## alpha-LiGaO2 (space group R-3m)
DFT-r2SCAN results
ΔEf: -2.17 eV per atom

## Cs2HF2I (space group P4/mbm)
DFT-HSE06 results
theoretical minimum direct band gap: 5.17 eV

## Rh8La4P9 (space group Cmcm)
DFT-r2SCAN results
ΔEf: -1.22 eV per atom

## CoAlO3 (space group R-3)
r2SCAN+U results
V/N: 8.5 Å³ per atom

## CaSbO2I (space group P21/m)
DFT-r2SCAN results
volumetric mass density: 4.79 g/cm³
energy above the convex hull of competing phases: 14 meV atom⁻¹
cohesion energy: 4.32 eV per atom

## SnNiCe (space group Pnma)
DFT-r2SCAN results
remark: the magnetic order is undecided
largest atomic magnetic moment: 0.87 μ_B
saturation magnetization: 0.00 T
magnitude of the spin polarization at the Fermi level: 0.0 %
lowest energy among non-FM spin configurations, referenced to FM: -0.8 meV per magnetic atom

## K3VO4·2H2O (space group I-42d)
DFT-r2SCAN results
magnetic moment: 0.00 Bohr magnetons per atom

## lone Sn in HfO2 at Δμ(O) = −2 eV
VASP (HSE06 single points, Freysoldt) results
first-electron thermal trap depth below the CBM: 0.770 eV
optical trap depth of the first electron: 1.93 eV
effective correlation energy U: -0.278 eV
Eb: 0.000 eV